Calculations on the gas-phase formation of NbBr4Cl and SiBrCl3 from NbBr5 and SiCl4 via ligand exchange with ωB97X-D3(BJ) yield a Nb-Br distance (reacting bond in the first reactant) of 2.45 Å, a Nb-Br Mayer bond order (reacting bond in the first reactant) of 1.16, a Hirshfeld charge on the Nb in the first reactant of 0.61 e, a Si-Cl distance (reacting bond in the second reactant) of 2.02 Å, a Si-Cl Mayer bond order (reacting bond in the second reactant) of 1.25 and a Hirshfeld charge on the Si in the second reactant of 0.34 e.
With ωB97X-D3(BJ), we obtain for the reactant-side complex (gas-phase protolysis, NbBr5 + H2O2 → Nb(OOH)Br4 + HBr) (multiplicity = 1) a Nb-Br distance (bond that the reaction breaks) of 2.51 Å, a Nb-Br Mayer bond order (bond that the reaction breaks) of 1.04, a H-O distance (bond that the reaction breaks) of 0.98 Å, a H-O Mayer bond order (bond that the reaction breaks) of 0.93, a Nb-O distance (bond that the reaction forms) of 2.38 Å and a Nb-O Mayer bond order (bond that the reaction forms) of 0.36.